DFT results

Crystal & Case & Functional & Remark & Energy of the overall reaction per atom removed [eV] \\
\hline
bare (110) surface of rutile SnO2 & reaction Sn* + 4 CF3COOH(g) → Sn vacancy holding 4 H + Sn(CF3COO)4(g) at a top Sn atom (originally bonded to 5 O), 1.29 nm² cell & rev-vdW-DF2//r2SCAN+rVV10 & r2SCAN+rVV10 missed its lab check on which materials etch; sensitive to the slab's thickness & -1.61 \\